compound & space group & case & functional & remark & result \\
\hline
orthorhombic AuSn8Sb & C222 & -0.75% isotropic strain within the (001) plane & PET-OMAD-S (machine-learned potential) & - & energy relative to the unstrained cell 0.518 meV/atom; mean in-plane stress, positive in tension -0.419 GPa \\
Zn2STe & R3m & - & PBE & without LO-TO splitting & top optical phonon 283 cm-1 \\
MnTe & P63/mmc & at 6 GPa & rSCAN & doubtful & density of states within about 0.2 eV of the Fermi level 0.223 states/eV per atom \\
LaAgW2O8 & C2/m & -2% biaxial strain in the (001) plane & PET-OMAD-S (machine-learned potential) & - & volume 13.8 Å³/atom \\
tetragonal Ni4AgZn5 & P4/mmm & uniaxially strained by +0.75% along [110] & LDA & - & density of states within about 0.2 eV of the Fermi level 0.362 states/eV per atom \\
tetragonal MgMnO2 & P4/mmm & in the unit cell of MgFeO2 & PBEsol & - & calculated band gap 0.00 eV \\
orthorhombic Ag2Tl2AsCl & Pmn21 & uniaxially strained by +1% along [001] & PBE & - & lattice constant a 4.509 Å; lattice constant b 9.219 Å; lattice constant c 8.374 Å; density 7.011 g/cm³; mean distance to the nearest neighbour 2.692 Å; shortest distance from Ag to its first shell of neighbours 2.436 Å \\
cubic Ta3Ga & Pm-3n & - & MS2 & - & calculated band gap 0.00 eV \\